First-principles data

DFT-r2SCAN gives 2H-germanium(0001) (slab thickness 6.6 Å, H-passivated) an electron affinity (EA) of 3.8 eV.
PBE+D3(BJ) gives a sheet of Sb2STe2 (R3m) (2 layers) (remark: doubtful) an electron affinity (EA) of 3.9 eV.
DFT-r2SCAN predicts that BGaAlP3(010) (Imm2, No. 44) (3.6 Å thick) has an electron affinity (EA) of 3.9 eV.
DFT-r2SCAN gives antimony orthophosphate(010) (P2_1/m, No. 11) (7.3 Å thick) an electron affinity (EA) of 2.8 eV.
DFT-PBEsol gives R-diniobium pentoxide(100) (C2/m, No. 12) (12.9 Å thick) an electron affinity (EA) of 4.4 eV. Measurements on Nb2O5 (phase not stated) find an electron affinity of 4.33 eV.
HSE06@PBE gives Ga3AlPAs3(010) (Cm, No. 8) (7.9 Å thick) an electron affinity (EA) of 3.8 eV.
DFT (LDA) predicts that thallium indium sulfide-III(11-20) (P6_3/mmc, No. 194) (9.6 Å thick) has an electron affinity (EA) of 4.2 eV.
PBE+D3(BJ) gives Al2PAs(11-20) (R3m, No. 160) (7.9 Å thick) an electron affinity (EA) of 4.4 eV.